When vanadium substituting for Zr (site 3 of 3) in HfZr₃S₆Se₂ [P2/m, monoclinic] (1 of 6 replaced) is calculated with r2SCAN+D3(BJ)-ATM, the total spin moment ms of the cell is 1 μ_B and the largest atomic spin magnetic moment is 1.320 μ_B.
We ran SOGGA on a neutral C interstitial in Zr4SiC2 [P21/m] (28-atom cell) and found that its N(E) within ~0.4 eV of EF is 0.451 states/eV per atom.
We ran DFT-r2SCAN on the (110) surface of HfTiMoPd [P4mm] (6.8 Å film) and found that its average distance from each atom to its closest neighbor is 2.668 angstrom, its film thickness measured between the outermost atomic centers is 4.667 angstrom and its closest atom–atom distance is 2.596 angstrom.
When Rb2LiRhBr6 [P-3m1] is calculated with HISS, the computed minimum direct energy gap is 3.799 eV.
When Sb substituting for Cr (SbCr) in trichromium silicide (Cr₃Si) [Pm3̄n, cubic] (1 of 24 replaced) is calculated with DFT (LDA), the N(E) within ~0.4 eV of EF is 0.768 states/eV per atom.
We ran DFT-r2SCAN on CO2 [C2] and found that its formation enthalpy is -0.93 eV per atom.
We ran DFT-r2SCAN on the Sc₃Au₂Ga₄(001) surface [C2/m, monoclinic] (film 14.6 angstroms in thickness) and found that its N(E) within ~0.2 eV of EF is 0.426 states/eV per atom.
When K₂SiF₂Br₂Cl₂ [Fmmm, orthorhombic] is calculated with DFT-PBEsol (remark: doubtful), the directional harmonic mean hole mass ⟨1/mh*⟩⁻¹ is 1.159 m_e.
When a (100) film of Ru₄Ni₃ (approx. thickness: 8 Å, orientation: {221} (parent cubic basis), substitution: Fe for outermost Ru) is calculated with TM, the net spin moment is 0.55 μB/atom.
When Zr substituting for Sc (ZrSc) (next to 3 Ge, 10 Sc and 2 Te) in Sc₁₀Ge₃Te₃ [P6̄2m, hexagonal] (1 of 20 replaced) is calculated with DFT-r2SCAN, the cell length a is 8.222 angstrom, the lattice constant c is 5.807 angstrom, the doped-site bond distance d_avg, averaged over the 15 nearest neighbours is 3.308 angstrom and the per-atom volume change ΔV/V0 is -0.282 %.
When a sheet of Hf₄ZrS₄Se₆ [Cm, monoclinic] (2-layer stack) is calculated with DFT (LDA), the computed VBM–CBM gap is 0.53 eV.
When YScGe₂ [Pmc2₁, orthorhombic] is calculated with PET-OMAD-S (machine-learned potential), the volume per atom is 20.4 Å^3/atom.
When neutral antisite Se on the In sublattice (SeIn) (next to 3 In and 3 Se) in In₃Se₂ [R3̄m, rhombohedral] (supercell of 35 atoms, under indium-rich conditions) is calculated with PET-MAD-S 1.6 (machine-learned potential), the formation energy is 1.31 eV.
We ran DFT-PBEsol on neutral antisite Rh on the Ti sublattice (RhTi) in TiRh₂Si [I4/mmm, tetragonal] (pure-element reservoirs, 32-atom supercell) and found that its formation energy is 1.55 eV.
When Te substituting for P (TeP) (site 3 of 8) in InGa₇P₈ [R3m, rhombohedral] (1 of 24 replaced) is calculated with optB88-vdW (remark: doubtful: it includes the strain energy of another functional's geometry), the substitution energy is 1.46 eV.
When ZnCd₄S₄Se [P1, triclinic] is calculated with Stillinger-Weber (force field), the transverse elastic wave velocity in the polycrystal is 2.803 km s⁻¹ and the θD from the mean sound velocity is 319.5 K.